monoclinic Ba$_2$Er$_2$O$_5$ (C2/m, no. 12) was studied in hybrid DFT (HSE06), where its calculated VBM–CBM gap equals 4.3 eV.
Within DFT (r2SCAN), rhombohedral CaNiLiGa (R3m, no. 160) is found to have a calculated VBM–CBM gap of 0.0 eV.
Within DFT-PBEsol, tetragonal ZnAu$_2$Al (P4/mmm, no. 123) (on the lattice of MgAu2Al) is found to have a calculated VBM–CBM gap of 0.0 eV.
rhombohedral CsLi$_2$P (R$\bar{3}$m, no. 166) was studied in LMBJ, where its calculated VBM–CBM gap equals 1.8 eV.
Within hybrid DFT (HSE06), monoclinic Cs$_3$RbCu$_2$P$_2$ (Pm, no. 6) (-3.6% biaxial strain in the (100) plane) is found to have a calculated VBM–CBM gap of 1.6 eV.
cubic Zr$_3$Cd (Pm$\bar{3}$m, no. 221) was studied in PBEsol+SOC, where its calculated VBM–CBM gap equals 0.0 eV.
cubic Mg$_3$HgTe$_4$ (P$\bar{4}$3m, no. 215) (at 2 GPa) was studied in hybrid DFT (HSE06), where its calculated VBM–CBM gap equals 2.1 eV.
Within DFT (r2SCAN), Na2HgBrCl3 (Amm2) is found to have a calculated VBM–CBM gap of 2.6 eV.
Within B3LYP, trigonal CdS (P3$_2$21, no. 154) is found to have a calculated VBM–CBM gap of 2.3 eV. When CdS (hexagonal (greenockite)) is measured, the band gap is 2.42 eV (direct).
Within WC, rhombohedral BaB$_2$PbO$_6$ (R$\bar{3}$, no. 148) (+1% biaxial strain in the (10-10) plane) is found to have a calculated VBM–CBM gap of 2.0 eV.
Within hybrid DFT (HSE06), tetragonal Ti$_2$TaRh (P4/mmm, no. 123) is found to have a calculated VBM–CBM gap of 0.0 eV.
triclinic Zn$_4$SnGe$_3$N$_8$ (P1, no. 1) was studied in DFT-PBEsol, where its calculated VBM–CBM gap equals 1.3 eV.